According to vdW-DF-cx, La4H8Br3Cl [Pm, no. 6] (remark: doubtful: it includes the strain energy of another functional's geometry) has a formation energy referenced to the R-3m phases of LaH2Br and LaH2Cl of 0.675 meV/atom.
At the PET-OMat-S (machine-learned potential) level, an Ir atom occupying a Ru lattice site (Ir_Ru) in half-Heusler VRuSb (1 of 8 replaced) shows a substitution energy of -0.5 eV.
At the r²SCAN level, MoCo3 [I4/mmm, no. 139] shows a lattice parameter along the a axis of 3.597 Å and a lattice parameter c of 7.093 Å.
At the HSE level, Ru3Co2Ni2 [Cm, no. 8] shows a net spin moment of 1.3 μB/atom.